Sr₃SiO₅(112) slab (space group #140)
functional: RPBE
remark: on (112), C next to Sr, H to O and Sr
activation barrier E_a for dissociating gaseous CH₄ on the surface, calculated with the RPBE functional: 0.509 eV
transition-state energy E_TS for dissociative adsorption of CH₄ with the RPBE functional: 0.51 eV

Ti₅Si₄(010) slab (space group #62)
functional: r2SCAN
work function φ: 5.07 eV

Dy₂Se₃ (space group #70)
functional: HSE06
remark: 4f levels left out
computed electronic band gap: 2.06 eV

SrAl₂Te₂Se₂ (space group #66)
functional: r²SCAN+rVV10
formation energy per atom: -1.21 eV per atom

BaSrMgWO₆(110) slab (space group #216)
functional: r2SCAN
remark: about 0.5 eV less on a face of like energy
semilocal EA: 2.88 eV
ionisation potential from a semi-local functional: 6.26 eV

Bi₃SeBr₇ (space group #156)
functional: HSE06
computed electronic band gap: 2.89 eV

ZrAsS(101) slab (space group #129)
functional: r²SCAN+rVV10
work function φ: 4.70 eV

TcSi (space group P213), (110) surface
functional: r2SCAN
work function φ: 4.97 eV

BiInS₃(001) slab (space group #62)
functional: r²SCAN+rVV10
IP: 6.18 eV

AgAu₈(110) slab (space group #139)
functional: r2SCAN
work function φ: 5.05 eV

hexagonal Ti₆Sn₅
functional: r2SCAN
remark: the magnetic order is undecided
magnetic moment per atom: 0.00 μ_B/atom

La₂₄Ti₇SbO₄₈ (space group #8)
functional: HSE06
computed electronic band gap: 1.71 eV